* reactant complex of the gas-phase protolysis ScCp2Cl + HCOOH → Sc(HCOO)CpCl + CpH, spin multiplicity 1: PBE0-D3(BJ)//ωB97X-D3(BJ) (remark: not checked against measurements) enthalpy at 298 K relative to the separated reactants -109.4 kJ/mol
* Ru in No. 225, one-dimensional strain normal to (110), laterally clamped: r2SCAN meta-GGA (remark: run without spin, though a magnetic state lies lower at the highest stress; past the first instability in r2SCAN) true tensile stress (at 6% tensile strain) 29.2 GPa, true tensile stress (at 9% tensile strain) 38.6 GPa, true tensile stress (at 12% tensile strain) 45.3 GPa, true tensile stress (at 15% tensile strain) 49.8 GPa, true tensile stress (at 18% tensile strain) 52.5 GPa, true tensile stress (at 21% tensile strain) 53.7 GPa